Computed values

[r2SCAN] tetragonal CuFePt2 [I4/mmm, #139]: V_zz at the Pt nucleus = 9.68 ×10²¹ V/m², asymmetry parameter of the electric field gradient at Pt = 0.00
[r2SCAN] Ru2TaSi [I4/mmm]: net magnetic moment μ = 0.00 μB per atom
[GW (G₀W₀@r²SCAN)] rhombohedral Cu3SeTaTe3 [R3m, #160]: theoretical band gap = 1.89 eV
[r²SCAN with HSE06 band edges] Ca6HfO8 [Fm-3m], Pm on Ca's site, in the growth that favours it most (remark: further charges may be stable): formation energy ΔE_f with the Fermi level at the center of the bandgap = -1.07 eV
[r²SCAN+SOC] Mg2FeRh4Sn [P4/mmm]: magnetic anisotropy constant K = -0.25 MJ/m³, magnetocrystalline anisotropy energy = -0.18 meV per magnetic atom
[r2SCAN] rhombohedral F6KTe [R-3m, #166]: convex hull distance ΔE_hull = 91 meV/atom, cohesive energy (E_coh) = 3.43 eV atom⁻¹, volumetric mass density = 3.65 g/cm3, DFT+SOC formation energy = -2.366 eV atom⁻¹
[r²SCAN+U] trigonal CoIrLaO6 [P312, #149]: modulus of the Ir atomic spin moment with SO coupling = 0.99 Bohr magnetons, modulus of the O atomic spin moment with SO coupling = 0.17 Bohr magnetons
[r2SCAN] monoclinic Au4BaGe2 [C2/m, #12], Au-197 Mossbauer data: quadrupole splitting ΔE_Q of Au = -2.47 mm/s, V_zz at the Au nucleus = -22.6 ×10²¹ V/m², asymmetry parameter of the electric field gradient at Au = 0.44
[r²SCAN with HSE06 band edges] tetragonal Mg2O4Ti, Nb on the Ti site: (+1/0) thermodynamic transition level above the valence band edge = 4.43 eV, (+1/0) thermodynamic transition level below the conduction band edge = 0.81 eV
[r2SCAN] orthorhombic Ag4Si2Sn2Y3 [Immm, #71]: elastic tensor component C44 = 16.6 GPa
[HSE06 with a spin-orbit shift] BiTeCl on PtO2: theoretical band gap of PtO2 = 3.463 eV, theoretical band gap of BiTeCl = 1.337 eV
[r²SCAN+SOC] TiFe2Co5 [I4/mmm]: titanium orbital moment m_orb for S ∥ c = -0.020 Bohr magnetons, iron orbital moment m_orb for S ∥ c = 0.052 Bohr magnetons, m_L(Ti) with spins along the a direction = -0.016 Bohr magnetons, m_L(Fe) with spins along the a direction = 0.051 Bohr magnetons